DFT results

KNaSiF6 in R3; DFT-r2SCAN; D_calc 2.73 g/cm3; E_compound − E_competing phases 41 meV/atom; cohesive energy per atom 4.66 eV atom⁻¹
rhombohedral Zr6ZnN in No. 148; DFT-r2SCAN; D_calc 6.56 g/cm3; E_compound − E_competing phases 142 meV/atom; cohesive energy per atom 5.54 eV atom⁻¹; total DOS at the Fermi energy 0.74 per eV per atom
Sc2ReOs3 in P63/mmc; DFT-PBEsol; D_calc 14.28 g/cm3; total DOS at the Fermi energy 1.01 per eV per atom
cubic MgTiRhIr in No. 216; DFT-PBEsol; D_calc 10.63 g/cm3; total DOS at the Fermi energy 0.09 per eV per atom
triclinic (HF)3(NF3) in No. 1; r2SCAN+rVV10; D_calc 2.04 g/cm3; cohesive energy per atom 2.92 eV atom⁻¹
Zr6ZnBi2 in P-62m; DFT-r2SCAN; D_calc 8.36 g/cm3; E_compound − E_competing phases -44 meV/atom; cohesive energy per atom 4.88 eV atom⁻¹; total DOS at the Fermi energy 0.46 per eV per atom
KGeBrF2 in P21/m; r2SCAN+rVV10; D_calc 3.29 g/cm3; E_compound − E_competing phases 69 meV/atom; cohesive energy per atom 3.80 eV atom⁻¹
tetragonal MoTcAlSi2 in No. 107; DFT-r2SCAN; D_calc 6.73 g/cm3; E_compound − E_competing phases 161 meV/atom; cohesive energy per atom 5.38 eV atom⁻¹; total DOS at the Fermi energy 0.72 per eV per atom
monoclinic NbSe2Cl2 in No. 12; r2SCAN+D4; D_calc 4.49 g/cm3; E_compound − E_competing phases -4 meV/atom
BaIn2Te4 in Cccm; r2SCAN+rVV10; D_calc 5.51 g/cm3; E_compound − E_competing phases -57 meV/atom; cohesive energy per atom 3.46 eV atom⁻¹
monoclinic BaMgSb2 in No. 11; r2SCAN+rVV10; D_calc 5.19 g/cm3; E_compound − E_competing phases -5 meV/atom; cohesive energy per atom 3.35 eV atom⁻¹; total DOS at the Fermi energy 0.01 per eV per atom
L21 Pd2HfAl; r2SCAN+rVV10; D_calc 10.77 g/cm3; E_compound − E_competing phases 1 meV/atom; cohesive energy per atom 5.66 eV atom⁻¹; total DOS at the Fermi energy 0.54 per eV per atom
CeLuCo4 in F-43m; DFT-r2SCAN; D_calc 10.20 g/cm3; E_compound − E_competing phases 57 meV/atom; cohesive energy per atom 4.65 eV atom⁻¹; total DOS at the Fermi energy 0.31 per eV per atom
Li2PbSn2 in Cmmm; DFT-r2SCAN; D_calc 6.68 g/cm3; cohesive energy per atom 2.71 eV atom⁻¹; total DOS at the Fermi energy 0.343 per eV per atom
hexagonal CsSn5 in No. 191; DFT-PBEsol; D_calc 6.20 g/cm3; total DOS at the Fermi energy 0.48 per eV per atom
tetragonal Tl4SnS3 in No. 130; r2SCAN+rVV10; D_calc 7.89 g/cm3; E_compound − E_competing phases 28 meV/atom; cohesive energy per atom 3.18 eV atom⁻¹; vs observed: density 7.84 g/cm³ (tetragonal)
ZnNi(CN)4 in I-4m2; DFT-r2SCAN; D_calc 2.17 g/cm3; E_compound − E_competing phases 260 meV/atom; cohesive energy per atom 5.39 eV atom⁻¹
tetragonal Cs2HgI2F2 in No. 139; r2SCAN+rVV10; D_calc 5.71 g/cm3; cohesive energy per atom 2.83 eV atom⁻¹
monoclinic calcium chlorite (Ca(ClO2)2) in No. 12; r2SCAN+rVV10; D_calc 2.58 g/cm3; E_compound − E_competing phases 321 meV/atom; cohesive energy per atom 3.24 eV atom⁻¹; vs observed: Ca(ClO2)2 (phase not stated): density 2.71 g/cm³ (298 K)
Li4MnOF4 in I4/mmm; r2SCAN+U; D_calc 3.22 g/cm3; E_compound − E_competing phases 53 meV/atom
tetragonal Lu3ScSb2 in No. 115; DFT-PBEsol; D_calc 9.20 g/cm3; total DOS at the Fermi energy 0.78 per eV per atom
orthorhombic Cs2AgBi in No. 63; r2SCAN+rVV10; D_calc 5.69 g/cm3; E_compound − E_competing phases -7 meV/atom; cohesive energy per atom 2.25 eV atom⁻¹
hexagonal WFeP2 in No. 194; DFT-r2SCAN; D_calc 9.32 g/cm3; E_compound − E_competing phases 25 meV/atom; cohesive energy per atom 5.26 eV atom⁻¹; total DOS at the Fermi energy 0.33 per eV per atom
NaAlF4 in Cmc21; r2SCAN+rVV10; D_calc 3.01 g/cm3; cohesive energy per atom 5.05 eV atom⁻¹
orthorhombic TiBe2B4 in No. 71; DFT-r2SCAN; D_calc 3.27 g/cm3; cohesive energy per atom 5.70 eV atom⁻¹; total DOS at the Fermi energy 0.153 per eV per atom
orthorhombic La3InO6 in No. 36; DFT-r2SCAN; D_calc 6.33 g/cm3; E_compound − E_competing phases 29 meV/atom; cohesive energy per atom 6.33 eV atom⁻¹
orthorhombic Dy2AlSi2 in No. 71; DFT-r2SCAN; D_calc 6.72 g/cm3; E_compound − E_competing phases -15 meV/atom; total DOS at the Fermi energy 0.43 per eV per atom
orthorhombic Y2SnTe5Se2 in No. 63; r2SCAN+rVV10; D_calc 6.38 g/cm3; E_compound − E_competing phases 40 meV/atom; cohesive energy per atom 4.04 eV atom⁻¹; total DOS at the Fermi energy 0.20 per eV per atom
tetragonal TiRuH in No. 123; DFT-r2SCAN; D_calc 7.85 g/cm3; cohesive energy per atom 4.88 eV atom⁻¹; total DOS at the Fermi energy 0.491 per eV per atom
TlInSe2 in C2/m; r2SCAN+rVV10; D_calc 7.47 g/cm3; cohesive energy per atom 3.23 eV atom⁻¹; vs observed: TlInSe2 (tetragonal, I4/mcm): density 7.18 g/cm³ (single crystal, 293 K)
TlBa2NbO6 in I4/m; DFT-r2SCAN; D_calc 7.42 g/cm3; E_compound − E_competing phases -28 meV/atom; cohesive energy per atom 5.57 eV atom⁻¹
CaNiGaGe in Cmcm; DFT-r2SCAN; D_calc 5.44 g/cm3; E_compound − E_competing phases 33 meV/atom; cohesive energy per atom 3.92 eV atom⁻¹; total DOS at the Fermi energy 0.45 per eV per atom